Calculated properties

At the r2SCAN-D4//ωB97X-D3(BJ) level, the gas-phase Sb(N(CH$_{3}$)$_{2}$)3···H reactant complex of the abstraction giving Sb(CH$_{3}$NCH$_{2}$)(N(CH$_{3}$)$_{2}$)2 + H$_{2}$ (total electron spin 1/2) (remark: not checked against measurements) shows a H$_{rel}$ (298 K, separated reactants as zero) of -59.4 kJ mol⁻¹. According to PW6B95-D3(BJ)//ωB97X-D3(BJ), the product complex of the gas-phase silylation Cu(iPr-amd) + SiHCl3 → Cu(SiCl3) + HiPr-amd (singlet; HiPr-amd: N,N'-diisopropylacetamidine, iPr-amd: N,N'-diisopropylacetamidinate) (remark: not checked against measurements) has a H$_{rel}$ (298 K, separated reactants as zero) of -206.9 kJ mol⁻¹. According to PBE0-D3(BJ)//ωB97X-D3(BJ), an intermediate of the gas-phase ligand exchange Al(C2H5)2(CH3) + Al(CH3)3 → Al(C2H5)(CH3)2 + Al(C2H5)(CH3)2 (singlet state, old and new bonds both present) (remark: not checked against measurements) has a H$_{rel}$ (298 K, separated reactants as zero) of -97.6 kJ mol⁻¹. At the r2SCAN-D4//ωB97X-D3(BJ) level, the reactant complex of the gas-phase abstraction Cu(P(CH3)3)(acac) + O → Cu(P(CH2)(CH3)2)(acac) + OH (triplet; acac: acetylacetonate) (remark: not checked against measurements) shows a H$_{rel}$ (298 K, separated reactants as zero) of -200.7 kJ mol⁻¹. According to r2SCAN-D4//ωB97X-D3(BJ), the pre-reaction complex of the gas-phase ligand exchange InF$_{3}$ + SiH$_{2}$Cl$_{2}$ → InHF$_{2}$ + SiHCl$_{2}$F (multiplicity = 1) (remark: not checked against measurements) has a H$_{rel}$ (298 K, separated reactants as zero) of -60.6 kJ mol⁻¹. According to PBE0-D3(BJ)//ωB97X-D3(BJ), an intermediate of the gas-phase reaction Ru(C2H5)Cp(CO)2 + C6H5OH → Ru(OC6H5)Cp(CO)2 + C2H6 (singlet, whose only reacting bonds are the old Ru-C and the new H-C, off the path; second reactant: a molecular model of a phenolic hydroxyl; surface modeled: an oxidised carbon mask, or a resist) (remark: not checked against measurements) has a H$_{rel}$ (298 K, separated reactants as zero) of 153.8 kJ mol⁻¹. At the r2SCAN-D4//ωB97X-D3(BJ) level, the reactant complex of the gas-phase ligand exchange BCl3 + Si(CH3)3(N(CH3)2) → BCl2N(CH3)2 + SiCl(CH3)3 (multiplicity = 1) (remark: not checked against measurements) shows a H$_{rel}$ (298 K, separated reactants as zero) of -99.0 kJ mol⁻¹. At the PBE0-D3(BJ)//ωB97X-D3(BJ) level, the product complex of the gas-phase ligand exchange HfH(CH3O)3 + AlH3 → HfH2(CH3O)2 + AlH2(CH3O) (singlet) (remark: not checked against measurements) shows a H$_{rel}$ (298 K, separated reactants as zero) of -145.0 kJ mol⁻¹. At the PW6B95-D3(BJ)//ωB97X-D3(BJ) level, the product complex of the gas-phase silylation TaH3Cp2 + SiH4 → TaH3(SiH3)Cp + CpH (singlet) (remark: not checked against measurements) shows a H$_{rel}$ (298 K, separated reactants as zero) of 54.7 kJ mol⁻¹. At the r2SCAN-D4//ωB97X-D3(BJ) level, an intermediate of the gas-phase ligand exchange ReF6 + BH3 → ReHF5 + BH2F (doublet, with both the old and the new bonds) (remark: not checked against measurements; strong spin-orbit coupling is left out) shows a H$_{rel}$ (298 K, separated reactants as zero) of -58.8 kJ mol⁻¹. According to PBE0-D3(BJ)//ωB97X-D3(BJ), the association complex formed by Sn(CH3)4 and AlCl3 in the gas phase before they exchange ligands to yield Sn(CH3)3Cl and Al(CH3)Cl2 (spin multiplicity 1) (remark: not checked against measurements) has a H$_{rel}$ (298 K, separated reactants as zero) of -51.6 kJ mol⁻¹. At the ωB97M-V//ωB97X-D3(BJ) level, the post-reaction complex of the ligand exchange SnH(CH$_{3}$)$_{3}$ + AlH$_{3}$ → SnH$_{2}$(CH$_{3}$)$_{2}$ + AlH$_{2}$(CH$_{3}$) in the gas phase (multiplicity = 1) (remark: not checked against measurements) shows a H$_{rel}$ (298 K, separated reactants as zero) of -56.9 kJ mol⁻¹. According to PBE0-D3(BJ)//ωB97X-D3(BJ), the reactant complex of the gas-phase oxidative addition PtCl2(CO) + HF → PtHCl2F(CO) (singlet) (remark: not checked against measurements) has a H$_{rel}$ (298 K, separated reactants as zero) of -70.1 kJ mol⁻¹. At the r2SCAN-D4//ωB97X-D3(BJ) level, the reactant complex of the gas-phase insertion CuI + SiF2 → Cu(SiF2I) (singlet) (remark: not checked against measurements) shows a H$_{rel}$ (298 K, separated reactants as zero) of -171.2 kJ mol⁻¹. At the ωB97M-V//ωB97X-D3(BJ) level, the product complex of the gas-phase protolysis Ta((CH3)3CN)(N(CH3)2)3 + HI → Ta((CH3)3CN)(N(CH3)2)2I + HN(CH3)2 (multiplicity = 1) (remark: not checked against measurements) shows a H$_{rel}$ (298 K, separated reactants as zero) of -149.3 kJ mol⁻¹. According to PBE0-D3(BJ)//ωB97X-D3(BJ), an intermediate of the gas-phase reaction MoO2Br2 + Si(OH)3(Si(OH)3) → MoO2(Si(OH)3)Br + SiBr(OH)3 (singlet, whose only reacting bonds are the old Si-Si and the new Si-Br, off the path; second reactant: a molecular model of an oxygen vacancy, which is an Si-Si bond; surface modeled: silica) (remark: not checked against measurements) has a H$_{rel}$ (298 K, separated reactants as zero) of -26.0 kJ mol⁻¹. At the r2SCAN-D4//ωB97X-D3(BJ) level, the Ga(C$_{2}$H$_{5}$)$_{3}$···CH$_{3}$CH$_{2}$OH precursor complex on the gas-phase protolysis pathway to Ga(CH$_{3}$CH$_{2}$O)(C$_{2}$H$_{5}$)$_{2}$ + C$_{2}$H$_{6}$ (multiplicity = 1) (remark: not checked against measurements) shows a H$_{rel}$ (298 K, separated reactants as zero) of -55.5 kJ mol⁻¹. According to r2SCAN-D4//ωB97X-D3(BJ), an intermediate of the gas-phase ligand exchange between RhCl3 and Al(N(CH3)2)3 giving Rh(N(CH3)2)Cl2 and Al(N(CH3)2)2Cl (spin multiplicity 1, containing both the breaking and the forming bonds) (remark: not checked against measurements; a ground state's spin is unsure) has a H$_{rel}$ (298 K, separated reactants as zero) of -357.4 kJ mol⁻¹. According to ωB97M-V//ωB97X-D3(BJ), the reactant complex of the gas-phase abstraction SiH(N(CH3)2)3 + Cl → Si(N(CH3)2)3 + HCl (total electron spin 1/2) (remark: not checked against measurements) has a H$_{rel}$ (298 K, separated reactants as zero) of -85.7 kJ mol⁻¹. At the ωB97M-V//ωB97X-D3(BJ) level, the reactant complex of the gas-phase ligand exchange Co(tmeda)Cl2 + AlH(CH3)2 → CoH(tmeda)Cl + Al(CH3)2Cl (quartet; tmeda: tetramethylethylenediamine) (remark: not checked against measurements) shows a H$_{rel}$ (298 K, separated reactants as zero) of -90.3 kJ mol⁻¹. At the r2SCAN-D4//ωB97X-D3(BJ) level, the product complex (PC) for Pt(OH)F$_{5}$ + H$_{2}$O → Pt(OH)$_{2}$F$_{4}$ + HF (protolysis, gas phase) (spin triplet) (remark: not checked against measurements; strong spin-orbit coupling is left out) shows a H$_{rel}$ (298 K, separated reactants as zero) of -54.5 kJ mol⁻¹. According to r2SCAN-D4//ωB97X-D3(BJ), the SiHCl$_{2}$OH···H$_{2}$O precursor complex on the gas-phase protolysis pathway to SiCl$_{2}$(OH)$_{2}$ + H$_{2}$ (multiplicity = 1) (remark: not checked against measurements) has a H$_{rel}$ (298 K, separated reactants as zero) of -30.7 kJ mol⁻¹. At the ωB97M-V//ωB97X-D3(BJ) level, the post-reaction complex of the ligand exchange RuH(O)F$_{3}$ + BH$_{3}$ → RuH$_{2}$(O)F$_{2}$ + BH$_{2}$F in the gas phase (multiplicity = 1) (remark: not checked against measurements; a species has a lower, rearranged form) shows a H$_{rel}$ (298 K, separated reactants as zero) of -215.0 kJ mol⁻¹. According to r2SCAN-D4//ωB97X-D3(BJ), the pre-reactive complex for the oxidative addition reaction RhH(PF$_{3}$)$_{3}$ + NH$_{3}$ → RhH$_{2}$(NH$_{2}$)(PF$_{3}$)$_{3}$ in the gas phase (multiplicity = 1) (remark: not checked against measurements) has a H$_{rel}$ (298 K, separated reactants as zero) of -93.4 kJ mol⁻¹.